DFT results

Q: What does rev-vdW-DF2 give for Ni(cyclo[CCHCHCHCH])Cp adsorbed on Al-terminated Ni2Al3(10-11)?
A: The shortest Ni-Al distance (adsorbate Ni, surface Al) is 2.37 Å, the shortest C-Al distance (adsorbate C, surface Al) is 2.07 Å, the longest intra-adsorbate C-C bond length is 1.53 Å and the r_max(Ni–C), adsorbate-internal bonds is 2.19 Å.